First-principles data

We ran PET-OMat-S (machine-learned potential) on VCoSi<sub>2</sub> (P4/mmm, tetragonal) and found that its lowest optical phonon at the zone centre (negative if imaginary) is 134.4 cm⁻¹.
We ran r2SCAN on CoW (Pm-3m, cubic) and found that its volume is 13.5 Å³/atom.